Computed values

compound & symmetry & case & theory & remark & result \\
\hline
tungsten substituting for gallium near the interface of amorphous SiO$_{2}$ on amorphous InGaZnO$_{4}$ & - & 0.3 Å from interface 1 on the amorphous InGaZnO$_{4}$ side & TASK & one site in one model; shallow levels aren't counted & stable charge state at the VBM of amorphous InGaZnO$_{4}$ 3 e; charge state of lowest formation energy at the conduction band minimum of amorphous InGaZnO$_{4}$ 1 e \\
pentatungsten trisilicide (W$_{5}$Si$_{3}$) & I4/mcm & N at a vacancy of W near W on Si's site, replacing one 8h Si atom & PBEsol + defect scattering theory & not checked against measurements; spin-orbit coupling would change it & Δρ$_{0}$,avg/c in the dilute limit 86.6 μΩ cm per at.% \\
rutile germania & - & Zn substitutional on Ge, charge +1, spin 3/2, about C2h symmetry, nucleus: O with 3 Ge at 1.87 to 1.92 Å, 2.54 Å from the atom with the most spin, mean of 4 alike & DD-PBE0 on HSE06 geometries & - & Fermi contact hyperfine coupling a$_{iso}$ of ¹⁷O -1.11 MHz; anisotropic part b of the ¹⁷O hyperfine interaction (A∥ = a$_{iso}$ + 2b) -2.15 MHz; oxygen-17 quadrupole coupling constant (QCC) 7.44 MHz; spin density integrated over the atom's Voronoi cell 0.031 electrons \\
InAl7N8 & Cm & Na on In's site, an ordered alloy & DD-RSH-CAM & - & E(+1/+4) - E$_{VBM}$ 0.49 eV; E$_{CBM}$ - E(+1/+4) 4.72 eV; E(0/+1) - E$_{VBM}$ 1.48 eV; E$_{CBM}$ - E(0/+1) 3.73 eV; E(−1/0) - E$_{VBM}$ 2.06 eV; E$_{CBM}$ - E(−1/0) 3.16 eV \\
amorphous In-Ga oxide (In:Ga = 1:2) & - & Ga atom (bonded to 4 O at 1.87 to 1.91 Å), defect-free, quenched sample 5 & HSE06 on r²SCAN geometries & such values missed their lab check; a learned potential made the glass & C_Q (e²qQ/h) of ⁷¹Ga 12.5 MHz \\
gaseous MoO(CH3S)Cl3 & - & - & ωB97X-D3(BJ) & - & dipole moment 4.06 D \\
o-hafnia & Pca2$_{1}$ & Sr–H complex (Sr$_{\mathrm{Hf}}$–H$_{\mathrm{i}}$), defect charge 0, electron spin 1/2, point symmetry ~C1 & PBEsol on HSE06 geometries & this charge is never the stable one; the electron may be partly the host's own & combined contribution of all hydrogen atoms to the net spin magnetisation 0.00 electrons; combined contribution of all hafnium atoms to the net spin magnetisation -0.01 electrons; combined contribution of all oxygen atoms to the net spin magnetisation 0.99 electrons; combined contribution of all strontium atoms to the net spin magnetisation 0.02 electrons \\
gallium(III) arsenide (GaAs) & - & B–vacancy complex (B$_{\mathrm{Ga}}$–V$_{\mathrm{Ga}}$), charge -1, spin 1, about Cs symmetry, nucleus: As with 1 B at 2.12 Å and 2 Ga at 2.50 Å, with the most spin & r²SCAN on HSE06 geometries & - & arsenic-75 quadrupolar coupling constant C$_{Q}$ 31.7 MHz; spin density integrated over the atom's Voronoi cell 0.365 electrons \\